Mn2TlS2 (I4/mmm) | PET-OMat-S (machine-learned potential) (remark: doubtful: it relaxed to a cell whose proportions differ from the given one's by over 8%) | elastic stiffness coefficient c44 11.10 GPa | polycrystalline Poisson's ratio ν (Hill average) 0.294 | polycrystalline longitudinal elastic wave velocity vl 2.890 km/s | polycrystalline shear wave velocity 1.560 km/s | Debye temperature from elastic wave velocities 194.2 K
In2TeSe (R3m) | PBE+D3(BJ) | elastic stiffness coefficient c44 9.90 GPa